Computed values

slab model of the monoclinic Hf₀.₅Zr₀.₅O₂ (1̄11) surface (P21/c, free-standing, 6 cation layers), Hf and Zr in alternate planes, with 2 H2O taken up on each face, doped with 2 Gd for Hf and 1 O vacancy per 44 Å² cell, dopants in the middle layers
functional: one-shot HSE06 on r2SCAN+rVV10 orbitals and geometries
remark: not checked against measurements
dopant solution energy (bixbyite Gd₂O₃ consumed, monoclinic HfO₂ formed): 0.729 eV per Gd